First-principles data

[DFT (LDA)] ScInN2 in P4/mmm: lowest optical phonon at the zone centre (negative if imaginary) = 152.6 cm⁻¹
[DFT (r2SCAN)] Cu3Al in Pmmn: volume = 12.1 Å³ per atom
[DFT (LDA)] monoclinic ordered ZrSe1.5S1.5 in Pm, No. 6, ultrathin sheet, 1 layer (remark: doubtful): ionization energy = 5.39 eV
[MACE-MPA-0 (machine-learned potential)] monoclinic ordered Hf0.5Zr0.5GeO4 in Pm, No. 6: volume = 11.7 Å³ per atom
[DFT (LDA)] elpasolite ScKCs2Cl6, (110) surface, 7.8 Å film (remark: doubtful: it includes the strain energy of another functional's geometry): surface energy = 0.21 J/m²
[DFT-PBEsol] AuCdSn2 in P-3m1, neutral Au-on-Sn antisite, 36-atom cell: mean outward shift of the defect site's first shell of neighbours = -0.175 Å, largest shift of a host atom = 0.486 Å
[DFT (r2SCAN)] KBiS2 in R-3m, (11-20) surface, 10.4 Å film: electron affinity = 3.02 eV
[rVV10] monoclinic Bi3SbTe6 in Cm, No. 8, ultrathin sheet, 1 layer: electron affinity = 4.43 eV
[DFT (r2SCAN)] rock-salt CsF in Fm-3m, K substituting for Cs, 1 in 16: substitution energy = 0.07 eV
[HSE06@PBE] matlockite-type BaFI in P4/nmm, (100) surface, 13.8 Å film: electron affinity = 1.22 eV
[DFT-PBE] hexagonal MoC in P63/mmc, No. 194, (10-10) surface, 10.1 Å film: density of states within about 0.2 eV of the Fermi level = 0.412 states/eV per atom
[DFT-PBEsol] wollastonite-1A (CaSiO3): lattice constant a = 7.079 Å, lattice constant b = 7.325 Å, lattice constant c = 7.918 Å